ωB97M-V//ωB97X-D3(BJ) gives gaseous Hf(NMe2)3(OAc) (name: (acetato)tris(dimethylamido)hafnium) a contribution of nitrogen 2p atomic orbitals to the molecular orbital that loses an electron on vertical ionization of 72 %, a contribution of hydrogen 1s atomic orbitals to the molecular orbital that loses an electron on vertical ionization of 18 %, a contribution of hafnium 5d atomic orbitals to the molecular orbital that loses an electron on vertical ionization of 5 % and a root-mean-square radius of the orbital emptied on vertical ionisation of 2.1 Å. ωB97M-V//ωB97X-D3(BJ) predicts that gaseous Sc(NH2)(NEtMe)2 (name: amidobis(ethylmethylamido)scandium) has a contribution of nitrogen 2p atomic orbitals to the molecular orbital that loses an electron on vertical ionization of 72 %, a contribution of hydrogen 1s atomic orbitals to the molecular orbital that loses an electron on vertical ionization of 18 %, a contribution of scandium 3d atomic orbitals to the molecular orbital that loses an electron on vertical ionization of 5 % and a root-mean-square radius of the orbital emptied on vertical ionisation of 1.6 Å.